DFT results

crystal  symmetry  method  result
cesium silver yttrium chloride (Cs2AgYCl6)  #225  r2SCAN+rVV10  formation energy from the elements -2.23 eV atom⁻¹
indium bismuth telluride (In4BiTe2)  #141  r2SCAN+rVV10  avg. Bader charge (In) 0.45 e; avg. Bader charge (Bi) -0.33 e; avg. Bader charge (Te) -0.73 e
ZrNbFe intermetallic  #38  DFT-r2SCAN  density of states at the Fermi level 0.84 per eV per atom
Y6AlBi2 intermetallic  #189  r2SCAN+rVV10  DOS at EF with SOC 0.71 per eV per atom
Mo2AlC  R3m  DFT-r2SCAN  wavelength of the dip in reflectivity 400 nm; reflectance at the dip minimum 40 %
LaNiB3O7  #67  r2SCAN+U  number of 2p electrons per boron atom in filled states 1.0; boron 2p band centre (filled states only, valence band top at zero) -6.21 eV; number of 2p electrons per oxygen atom in filled states 4.9; oxygen 2p band centre (filled states only, valence band top at zero) -3.91 eV
cesium potassium cobalt fluoride (Cs3K3CoF8)  #12  r2SCAN+U shifted to the HSE06 gap  direct absorption onset at α = 1 μm⁻¹ 6.35 eV; theoretical E_onset − Eg 2.47 eV; direct absorption onset at α = 10 μm⁻¹ 8.17 eV; optical absorption coefficient for vertical transitions at a wavelength of 589 nm 0.00 per μm; ideal solar cell efficiency for a 0.5 μm thick absorber with direct absorption only 0.0 %
La2YCu6 intermetallic  #191  DFT-r2SCAN  density of states at the Fermi level 0.62 per eV per atom